| Crystal | Case | Functional | Remark | Result |
|---|---|---|---|---|
| gaseous SiH3(StBu) | name: (tert-butanethiolato)silane | binary-encounter-Bethe (BEB) theory on G0W0 levels//ωB97X-D3(BJ) | not checked against measurements | total electron impact ionisation cross-section at 10 eV 0.182 Å²; total electron impact ionisation cross-section at 12 eV 0.824 Å²; total electron impact ionisation cross-section at 15 eV 3.12 Å²; total electron impact ionisation cross-section at 20 eV 7.96 Å²; total electron impact ionisation cross-section at 30 eV 14.7 Å²; total electron impact ionisation cross-section at 50 eV 19.5 Å² |
| gas-phase oxidative addition Mo(EtCp)2 + H2O → MoH(EtCp)2(OH) | - | PW6B95-D3(BJ)//ωB97X-D3(BJ) | the same calculation in ωB97M-V missed its lab check on activation energies | 298 K activation enthalpy for the singlet channel measured from the separated-reactant asymptote 44.4 kJ/mol |
| the gas-phase reaction Ru(C2H5)Cp(CO)2 + HOSiH2OSiH2OH → Ru(OSiH2OSiH2OH)Cp(CO)2 + C2H6 | path: proton relay through the neighboring OH; second reactant: a molecular model of a pair of neighbouring silanols; surface modeled: silica | PW6B95-D3(BJ) on a saddle from the learned potential OrbMol-v2 | not checked against measurements; DFT didn't confirm this saddle; the direct proton transfer may be lower | saddle-point electronic energy relative to the reactant asymptote on the singlet PES (step 2 of 2) 130.3 kJ/mol |
| cation-codoped polar orthorhombic Hf₀.₅Zr₀.₅O₂ containing Sr (6.25% of cation sites) and Nb (12.5% of cation sites) | stress-free, one quasi-random Hf13Zr13Nb4Sr2O64 cell, uniform polarization reversal with oxygen crossing the cation planes, through Pbcm | r2SCAN+rVV10 | - | average relative displacement of anions and cations on polarization reversal 0.762 Å; path-averaged effective charge of an anion -2.01 e |
| NH₂/NH-terminated β-Si₃N₄(0001) (6.0 NH₂/nm², 6.0 NH/nm²) | etch step (*N)2(*NH)SiBr + HF(g) + H2O(g) → (*N)2SiBrF···*NH2 + H2O(g) (HF adding across the Si-N back bond (to *NH), with H2O as the proton's relay), 1.50 nm² cell | RPBE//r2SCAN+rVV10 | r2SCAN+rVV10 missed its lab check on barriers; a proton is already shared or passed in the adsorbed state | activation energy Ea with respect to the adsorbed reactant state 1.96 eV |
| InGaZnO₄ in a low-density amorphous state at 5.53 g/cm³ | O atom (of those within 4 Å) whose 1s level changes most at an O vacancy (charge +2) | r2SCAN with half a core hole | such values missed their lab check; a learned potential made the glass; some sites include a lasting rearrangement of the glass | mean O K-edge absorption onset over the 3 sites bonded to 2 In, 1 Ga and 1 Zn (cross-section threshold 0.25 Mb, 1 eV broadening, calibrated to the measured ZnO peak) 531.38 eV; mean O K-edge absorption onset over the 4 sites bonded to 1 In, 1 Ga and 1 Zn (cross-section threshold 0.25 Mb, 1 eV broadening, calibrated to the measured ZnO peak) 531.58 eV; mean O K-edge absorption onset over the 4 sites bonded to 1 In, 1 Ga and 2 Zn (cross-section threshold 0.25 Mb, 1 eV broadening, calibrated to the measured ZnO peak) 531.93 eV; mean O K-edge centroid energy for 33 sites (528–548 eV window, 1 eV broadening, calibrated against the experimental ZnO peak) 538.62 eV; min E_centroid across 33 sites for O K-edge XAS (528–548 eV, 1 eV broadening, calibrated on the measured ZnO peak) 537.95 eV; centre of gravity of the oxygen K-edge X-ray absorption from 528 to 548 eV, with 1 eV broadening and the energy scale set by the measured ZnO peak, largest of 33 site values 539.39 eV |
| amorphous indium gallium oxide with an atomic In:Ga ratio of 3:1 | O atom (bonded to 4 In; 3.66 Å from the defect) at an O vacancy holding two H (charge +2; as one H on metal and a hydroxyl; the missing O was bonded to 3 In and 1 Ga; nearest metals In at 2.1 Å, Ga at 2.2 Å, In at 2.2 Å, In at 2.5 Å and In at 3.4 Å) | HSE06 on r2SCAN geometries | such values missed their lab check; a learned potential made the glass | NQCC C_Q for ¹⁷O -1.92 MHz |
| SiCl₄ adsorbed on silicon-terminated PtSi(011) (lattice axes b < a < c) with a precoverage of 5.1 Cl per nm² | 1.58 nm² cell | rev-vdW-DF2 | - | d_Cl–Si of the adsorbed species 2.04 Å |